Calculated properties

compound & space group & case & theory & remark & maximum S²σ/τ at 300 K [×10¹⁰ W/(m K² s)] & maximum S²σ/τ at 600 K [×10¹⁰ W/(m K² s)] & maximum S²σ/τ at 900 K [×10¹⁰ W/(m K² s)] \\
\hline
SnS₂ (stannic sulfide) & Fd3̄m, cubic & conduction-band electrons & HSE06 + spin-orbit coupling & - & 8.6 & 23 & 41 \\
ordered Mg₀.₅Zn₀.₅SiP₂ & I4̄, tetragonal & conduction-band electrons & r²SCAN + spin-orbit coupling & - & 7.7 & 24 & 50 \\
BiMgO₃ & R3, rhombohedral & conduction-band electrons & r²SCAN + spin-orbit coupling & The undoped crystal's own electrons and holes change the coefficient by 10 μV/K or more up to 10¹⁸ per cm³ at 900 K, and the second set's often at heavier doping and lower temperature too. Those values hang on the gap, and on giving electrons and holes the same relaxation time. r2SCAN usually makes a gap too narrow. HSE06 gives these bands a gap of 1.97 eV & 4.9 & 13 & 20 \\
CsSb₂F₇ & C2/c, monoclinic & hole carriers & r²SCAN + spin-orbit coupling & - & 5.4 & 8.9 & 10 \\